{"formula": "ZrPd2P2", "sg": "P-3m1", "xc": "r2SCAN", "mean Bader basin volume (Zr) [Å³]": 13.6, "mean Bader basin volume (Pd) [Å³]": 17.0, "mean Bader basin volume (P) [Å³]": 17.6}
{"formula": "LiCoC4O4", "sg": "P-43m", "xc": "r2SCAN", "field gradient Vzz (Li) [×10²¹ V/m²]": 0.00, "field gradient Vzz (Co) [×10²¹ V/m²]": 0.00, "field gradient Vzz (C) [×10²¹ V/m²]": -6.41, "field gradient's asymmetry (C)": 0.00, "field gradient Vzz (O) [×10²¹ V/m²]": 1.75, "field gradient's asymmetry (O)": 0.00}
{"formula": "Rh2PtSn4", "sg": "C2/m", "xc": "r2SCAN", "nearest neighbours (Rh–Sn) [Å]": 2.63, "nearest neighbours (Pt–Sn) [Å]": 2.73}
{"formula": "Ba5Ag2N2", "sg": "C2/m", "xc": "r²SCAN+rVV10", "states at the Fermi level [per eV per atom]": 0.24}